DFT results

formula & space group & system & method & result \\
\hline
eta2-AlCu & - & zinc-on-copper substitution (site 3 of 3), 1 of 15 replaced & DFT (PBEsol) & lattice constant a 12.01 Å; lattice constant b 4.064 Å; lattice constant c 6.869 Å; mean distance from the doped site to its 11 nearest neighbours 2.605 Å; change in volume per atom 0.923 % \\
C$_{3}$InNb$_{4}$ & P6$_{3}$/mmc & zinc-on-indium substitution, Zn doping level: 25% & DFT (PBE) & density of states within about 0.4 eV of the Fermi level 0.283 states/eV per atom \\
Bi$_{2}$FeO$_{6}$Sc & R3 & titanium-on-bismuth substitution (site 2 of 2), 1 of 6 replaced & HSEsol & calculated widest gap near the Fermi level 1.432 eV; calculated gap between filled and empty levels 0.777 eV; net spin moment of the cell 14 μB; largest spin moment on one atom 4.194 μB \\
MoSeTe & P-3m1 & - & rev-vdW-DF2 & lattice constant a 3.418 Å; density 7.325 g/cm³; mean distance to the nearest neighbour 2.610 Å; mean spacing of the layers 6.777 Å \\